Simulation summary

formula & symmetry & system & method & remark & result & expt. \\
\hline
tetragonal Ni2B & I4/mcm, no. 140 & - & r²SCAN & - & lattice parameter a 4.927 angstrom; c 4.216 angstrom & a = 4.99, c = 4.245 Å (CuAl2 type (C16), X-ray diffraction) \\
low cristobalite (SiO2) & - & (001) facet, 21.1 Å thick film & HSE06@PBE & - & computed band-gap energy 5.75 eV & bulk SiO2 (amorphous, fused silica): band gap 9.0 eV (298 K) \\
layered hexagonal AlN & - & (10-10) facet, 17.2 Å thick film & r²SCAN & - & computed band-gap energy 2.33 eV & bulk AlN (2H, P63mc): band gap 6.2 eV (direct) \\
Ca4Te3Se & Pm-3m & - & PET-OMat-S (machine-learned potential) & - & formation enthalpy -1.72 eV/atom & - \\
rock-salt CdO & - & - & PBE & - & polycrystalline P-wave velocity 4.887 km s⁻¹; transverse wave speed cT in a polycrystalline solid 2.398 km s⁻¹; ΘD (elastic) 335.3 K & Debye temperature 450 K \\
orthorhombic ordered Ga0.8Al0.2As & Imm2, no. 44 & neutral antisite Ga on the As sublattice (next to 4 Ga), 30-atom host supercell, chemical potentials taken from the elemental phases & LDA & doubtful: it includes the strain energy of another functional's geometry & E_form 1.87 eV & - \\
triclinic In12P6As3Bi2Sb & P1, no. 1 & - & PBEsol & - & formation enthalpy -0.10 eV/atom & - \\
monoclinic TiZrZn2O6 & C2/m, no. 12 & - & MACE-MPA-0+D3(BJ) (machine-learned potential) & - & VRH shear modulus G 67.28 GPa; Young's modulus (Voigt–Reuss–Hill average) 172.9 GPa; highest phonon frequency at q = 0 for the cell used in the calculation 746.1 cm⁻¹ & - \\